[r²SCAN molecular dynamics] reconstructed m-HfO2(001), clean until 2.8 O per nm² were replaced by S, recoil ejection of S from the surface, outermost S atom with 2 S-Hf bonds to the surface, 8.662 eV recoil along the outward surface normal, 1.06 nm² cell, 0 K, single trajectory: kinetic energy of the S along the normal (at 92.17 fs) = 0.72 eV